WC gives Al₂As₃In₃P₂ (space group R3m) a computed VBM–CBM gap of 0.46 eV.